Task: estimate the RPBE result for the Mg₁₄BeAl (101) surface (#123).
Answer: RPBE ΔE_ads(*Cl) -1.71 eV, RPBE-calculated adsorption energy E_ads for OH -1.56 eV and DFT-RPBE adsorption energy of atomic chlorine minus that of OH -0.15 eV

Q: What does r2SCAN+U+rVV10 give for K2Pd2V2OS7 (P21)?
A: The modulus of elasticity in shear is 9 GPa and the E-modulus is 24 GPa.

Q: What does r2SCAN+U give for the Ni₆PtO₈ (100) surface (#225) (on: cation)?
A: The Ead of NH₃ on a metal(loid) cation is -1.71 eV.

Task: estimate the HSE06 result for In₃Mo₂Te₄Se₃ (#174).
Answer: calculated smallest direct gap 1.41 eV and bandgap calculated with spin–orbit coupling (SOC) 0.97 eV

Q: What does r2SCAN give for NbGa₂ (#65)?
A: The modulus of elasticity in shear is 69 GPa and the E-modulus is 177 GPa.

Task: estimate the r2SCAN result for Li₃Ga₂N₃ (#156).
Answer: K0 129 GPa

Task: estimate the G0W0 with spin-orbit coupling result for TlBaBiTeO₆ (#216).
Answer: calculated energy band gap 2.69 eV

Task: estimate the r2SCAN result for CsPd₁₅S₂ (#147).
Answer: K0 74 GPa

Q: What does r2SCANh give for Na₁₅W₄O₂₀ (#2) (remark: the magnetic order is undecided)?
A: The magnetic moment per atom is 0.03 μ_B/atom.

Task: estimate the r2SCAN result for BaAc₉Ge₂Se₈ (#129).
Answer: density 7.49 g/cm^3, energy relative to competing phases 4 meV/atom, cohesive energy 5.08 eV/atom and DOS(EF) 0.35 per eV per atom

Task: estimate the r2SCAN result for GdGe₁₇Si₆O₄₇F (#1) (remark: the magnetic order is undecided).
Answer: max. atomic moment 6.77 μ_B, Js 0.08 T and E(lowest non-FM order) − E(FM) 0.0 meV per magnetic atom

Task: estimate the r2SCAN result for Cs3BiS4 (Pnma).
Answer: cell volume per atom 38.3 Å³ per atom

Task: estimate the r2SCAN result for Ti4C3N (R-3m).
Answer: magnetic moment per atom 0.00 μ_B/atom

Q: What does r2SCAN give for the NiPt (011̄2) surface (#166) (slab: large)?
A: The E_ads(O) from r2SCAN is 0.85 eV.

Task: estimate the r2SCAN+rVV10 result for Hf₆PdZn (#200).
Answer: cell volume per atom 19.6 Å³ per atom

Q: What does r2SCAN give for SrZn₁₁ (#141)?
A: The density is 7.02 g/cm^3, the energy relative to competing phases is 16 meV/atom, the cohesive energy is 1.71 eV/atom and the DOS(EF) is 0.16 per eV per atom.